Simulation summary

Formula	Case	Method	Remark	Result
first transition state for hydrolysis of the Si-Ge bond of the SiGe cluster model SiF3-GeH3 in aqueous solution	3 further explicit waters, in pure water, associative path; at this point: Si-O forms and H transfer	B3LYP-D4/C-PCM	-	Si-Ge distance (bond to the leaving group) 2.387 Å; magnitude of the imaginary frequency 174 cm-1; Si-O distance (forming bond) 2.294 Å; angle between the forming bond and the bond to the leaving group 177 degrees
second transition state in the aqueous cleavage of the Si-Ge bond of Si(GeH3)(OH)2-GeH3 (a cluster model of SiGe) by HF with acetic acid	3 further explicit waters, etchant at 1 mol/L, its parts already together, associative path; at this point: Si-Ge breaks	B3LYP-D4/C-PCM	-	Si-Ge distance (bond to the leaving group) 3.154 Å; magnitude of the imaginary frequency 63 cm-1
third activated complex of the reaction in which an aqueous OH⁻ ion breaks the silicon–germanium bond of the SiGe model compound Si(GeH3)F2-GeH3	3 further explicit waters, etchant at 1 mol/L, associative path; at this point: H transfer	B3LYP-D4/C-PCM	-	Si-Ge distance (bond to the leaving group) 4.279 Å; magnitude of the imaginary frequency 844 cm-1
second transition state in the aqueous oxidation of the Si-Ge bond of Si(OSiH3)(GeH3)2-GeH3 (a cluster model of SiGe under its native oxide) by HO2⁻	3 further explicit waters, etchant at 1 mol/L, multistep oxidation; at this point: Ge-O forms, Si-Ge breaks, O-O breaks and H transfer	B3LYP-D4/C-PCM	-	Si-Ge distance (bond to the leaving group) 2.576 Å; magnitude of the imaginary frequency 391 cm-1
third transition state in the aqueous cleavage of the Si-Ge bond of Si(SiH3)2(OH)-GeH3 (a cluster model of SiGe) by F⁻	3 further explicit waters, etchant at 1 mol/L, associative path; at this point: H transfer	B3LYP-D4/C-PCM	-	Si-Ge distance (bond to the leaving group) 4.062 Å; magnitude of the imaginary frequency 1244 cm-1
second TS of hydrolytic Si–Ge bond scission by H2O in aqueous SiH(GeH3)2-GeH3 (a molecular model of SiGe)	3 further explicit waters, in pure water, associative path; at this point: Si-Ge breaks	B3LYP-D4/C-PCM	-	Si-Ge distance (bond to the leaving group) 3.207 Å; magnitude of the imaginary frequency 55 cm-1
second transition state for Si–Ge bond cleavage by aqueous F⁻ in the SiGe cluster model SiH2(OH)-Ge(SiH3)3	3 further explicit waters, etchant at 1 mol/L, associative path; at this point: Si-Ge breaks	B3LYP-D4/C-PCM	-	Si-Ge distance (bond to the leaving group) 2.585 Å; magnitude of the imaginary frequency 106 cm-1
the third transition state in the aqueous cleavage of the Si-Ge bond of SiH2(OH)-Ge(GeH3)3 (a cluster model of SiGe) by OH⁻	3 further explicit waters, etchant at 1 mol/L, associative path; at this point: H transfer	B3LYP-D4/C-PCM	-	Si-Ge distance (bond to the leaving group) 4.052 Å; magnitude of the imaginary frequency 1191 cm-1
the first transition state in the aqueous cleavage of the Si-Ge bond of Si(GeH3)(OH)2-GeH3 (a cluster model of SiGe) by HF with acetic acid	3 further explicit waters, etchant at 1 mol/L, its parts already together, associative path; at this point: Si-F forms and H transfer	B3LYP-D4/C-PCM	-	Si-Ge distance (bond to the leaving group) 2.383 Å; magnitude of the imaginary frequency 91 cm-1; Si-F distance (forming bond) 2.297 Å; angle between the forming bond and the bond to the leaving group 79 degrees
second transition state for Si–Ge bond cleavage by aqueous F⁻ in the SiGe cluster model SiH(GeH3)F-GeH3	3 further explicit waters, etchant at 1 mol/L, associative path; at this point: Si-Ge breaks	B3LYP-D4/C-PCM	-	Si-Ge distance (bond to the leaving group) 3.476 Å; magnitude of the imaginary frequency 33 cm-1
the third transition state in the aqueous cleavage of the Si-Ge bond of Si(OSiH3)(GeH3)2-GeH3 (a cluster model of SiGe under its native oxide) by F⁻	3 further explicit waters, etchant at 1 mol/L, associative path; at this point: Si-O forms and H transfer	B3LYP-D4/C-PCM	-	Si-Ge distance (bond to the leaving group) 4.208 Å; magnitude of the imaginary frequency 1112 cm-1; Si-O distance (forming bond) 1.902 Å; angle between the forming bond and the bond to the leaving group 43 degrees
the second transition state in the aqueous cleavage of the Si-Ge bond of Si(GeH3)(OH)2-GeH3 (a cluster model of SiGe) by water	3 further explicit waters, in pure water, associative path; at this point: Si-Ge breaks	B3LYP-D4/C-PCM	-	Si-Ge distance (bond to the leaving group) 2.975 Å; magnitude of the imaginary frequency 87 cm-1
intermediate 1 in the scission of the Si-Ge bond of SiGe (cluster model Si(SiH3)2(OH)-GeH3) by HF in an aqueous medium	3 further explicit waters, etchant at 1 mol/L, associative path; at this point: adduct	B3LYP-D4/C-PCM	-	Si-Ge distance (bond to the leaving group) 2.603 Å; Si-F distance (new bond) 1.787 Å; angle between the new bond and the bond to the leaving group 176 degrees
the first intermediate in the aqueous cleavage of the Si-Ge bond of Si(GeH3)3-GeH3 (a cluster model of SiGe) by OH⁻	3 further explicit waters, etchant at 1 mol/L, associative path; at this point: adduct	B3LYP-D4/C-PCM	-	Si-Ge distance (bond to the leaving group) 2.929 Å; Si-O distance (new bond) 1.790 Å; angle between the new bond and the bond to the leaving group 177 degrees
first intermediate in the aqueous oxidation of the Si-Ge bond of Si(GeH3)2(OH)-GeH3 (a cluster model of SiGe) by H2O2	3 further explicit waters, etchant at 1 mol/L, multistep oxidation; at this point: adduct	B3LYP-D4/C-PCM	-	Si-Ge distance (bond to the leaving group) 2.418 Å
first transition state in the aqueous oxidation of the Si-Ge bond of Si(GeH3)(OH)2-GeH3 (a cluster model of SiGe) by H2O2	3 further explicit waters, etchant at 1 mol/L, multistep oxidation; at this point: Si-O forms and H transfer	B3LYP-D4/C-PCM	-	Si-Ge distance (bond to the leaving group) 2.403 Å; magnitude of the imaginary frequency 374 cm-1; Si-O distance (forming bond) 1.999 Å; angle between the forming bond and the bond to the leaving group 88 degrees
SiGe model cluster Si(GeH3)2(OH)-GeH3 at the first transition state of its silicon–germanium bond cleavage by HF in aqueous medium	3 further explicit waters, etchant at 1 mol/L, associative path; at this point: Si-F forms and 2 H transfers	B3LYP-D4/C-PCM	-	Si-Ge distance (bond to the leaving group) 2.491 Å; magnitude of the imaginary frequency 305 cm-1; Si-F distance (forming bond) 1.922 Å; angle between the forming bond and the bond to the leaving group 174 degrees
SiH(OH)2–GeH3 molecule in water	starting structure, before any attack on the bond at the dash	B3LYP-D4/C-PCM	-	Si-Ge distance (bond to the leaving group) 2.392 Å
third intermediate in the aqueous cleavage of the Si-Ge bond of SiH2(GeH3)-GeH3 (a cluster model of SiGe) by HF2⁻	3 further explicit waters, etchant at 1 mol/L, associative path; at this point: with the bond broken and a new group on the center	B3LYP-D4/C-PCM	-	Si-Ge distance (bond to the leaving group) 4.376 Å
first transition state for hydrolysis of the Si-Ge bond of the SiGe cluster model Si(SiH3)2(OH)-GeH3 in aqueous solution	3 further explicit waters, in pure water, direct path with no adduct; at this point: Si-O forms, Si-Ge breaks and H transfer	B3LYP-D4/C-PCM	-	Si-Ge distance (bond to the leaving group) 2.661 Å; magnitude of the imaginary frequency 366 cm-1; Si-O distance (forming bond) 1.855 Å; angle between the forming bond and the bond to the leaving group 177 degrees
the first intermediate in the aqueous cleavage of the Si-Ge bond of SiH(GeH3)F-GeH3 (a cluster model of SiGe) by HF	3 further explicit waters, etchant at 1 mol/L, associative path; at this point: adduct	B3LYP-D4/C-PCM	-	Si-Ge distance (bond to the leaving group) 2.399 Å
second TS of hydrolytic Si–Ge bond scission by H2O in aqueous SiH(OH)2-GeH3 (a molecular model of SiGe)	3 further explicit waters, in pure water, associative path; at this point: Si-Ge breaks	B3LYP-D4/C-PCM	-	Si-Ge distance (bond to the leaving group) 3.253 Å; magnitude of the imaginary frequency 90 cm-1
third intermediate in the aqueous cleavage of the Si-Ge bond of SiH2F-GeH3 (a cluster model of SiGe) by HF2⁻	3 further explicit waters, etchant at 1 mol/L, associative path; at this point: with the bond broken and a new group on the center	B3LYP-D4/C-PCM	-	Si-Ge distance (bond to the leaving group) 4.767 Å
the second transition state in the aqueous cleavage of the Si-Ge bond of SiH(GeH3)(OH)-GeH3 (a cluster model of SiGe) by HF	3 further explicit waters, etchant at 1 mol/L, associative path; at this point: Si-Ge breaks	B3LYP-D4/C-PCM	-	Si-Ge distance (bond to the leaving group) 3.485 Å; magnitude of the imaginary frequency 55 cm-1
intermediate in the aqueous cleavage of the Si-Ge bond of SiH2(GeH3)-GeH3 (a cluster model of SiGe) by water (helped by H3PO4)	3 further explicit waters, etchant at 1 mol/L, direct path with no adduct; at this point: with the bond broken and a new group on the center	B3LYP-D4/C-PCM	a structure keeps a stray imaginary mode	Si-Ge distance (bond to the leaving group) 4.158 Å; Si-O distance (new bond) 1.707 Å; angle between the new bond and the bond to the leaving group 101 degrees
the first transition state in the aqueous oxidation of the Si-Ge bond of Si(GeH3)(OH)2-GeH3 (a cluster model of SiGe) by peracetic acid with HF	3 further explicit waters, etchant at 1 mol/L, its parts already together, multistep oxidation; at this point: Si-O forms and H transfer	B3LYP-D4/C-PCM	-	Si-Ge distance (bond to the leaving group) 2.397 Å; magnitude of the imaginary frequency 140 cm-1; Si-O distance (forming bond) 2.224 Å; angle between the forming bond and the bond to the leaving group 85 degrees
SiHF2–GeH3 molecule in water	starting structure, before any attack on the bond at the dash	B3LYP-D4/C-PCM	-	Si-Ge distance (bond to the leaving group) 2.385 Å
the first transition state in the aqueous cleavage of the Si-Ge bond of SiH2(GeH3)-GeH3 (a cluster model of SiGe) by water (helped by H3PO4)	3 further explicit waters, etchant at 1 mol/L, direct path with no adduct; at this point: Si-O forms and Si-Ge breaks	B3LYP-D4/C-PCM	-	Si-Ge distance (bond to the leaving group) 3.586 Å; magnitude of the imaginary frequency 103 cm-1; Si-O distance (forming bond) 1.744 Å; angle between the forming bond and the bond to the leaving group 166 degrees
second intermediate in the aqueous cleavage of the Si-Ge bond of Si(GeH3)(OH)2-GeH3 (a cluster model of SiGe) by water (helped by ethylenediamine)	3 further explicit waters, etchant at 1 mol/L, associative path; at this point: with the bond broken and a new group on the center	B3LYP-D4/C-PCM	-	Si-Ge distance (bond to the leaving group) 4.265 Å
second saddle point along the reaction path for Si–Ge bond rupture by HF in water-solvated SiH(GeH3)2-GeH3 (cluster model for SiGe)	3 further explicit waters, etchant at 1 mol/L, associative path; at this point: Si-Ge breaks and H transfer	B3LYP-D4/C-PCM	-	Si-Ge distance (bond to the leaving group) 3.321 Å; magnitude of the imaginary frequency 204 cm-1
second intermediate in the aqueous cleavage of the Si-Ge bond of Si(OH)3-GeH3 (a cluster model of SiGe) by F⁻	3 further explicit waters, etchant at 1 mol/L, associative path; at this point: with the bond broken and a new group on the center	B3LYP-D4/C-PCM	-	Si-Ge distance (bond to the leaving group) 4.243 Å; Si-F distance (new bond) 1.609 Å; angle between the new bond and the bond to the leaving group 137 degrees
SiGe model cluster SiH2(OH)-Ge(GeH3)3 at the first transition state of its silicon–germanium bond cleavage by HF in aqueous medium	3 further explicit waters, etchant at 1 mol/L, associative path; at this point: Si-F forms and 2 H transfers	B3LYP-D4/C-PCM	-	Si-Ge distance (bond to the leaving group) 2.419 Å; magnitude of the imaginary frequency 526 cm-1; Si-F distance (forming bond) 1.924 Å; angle between the forming bond and the bond to the leaving group 87 degrees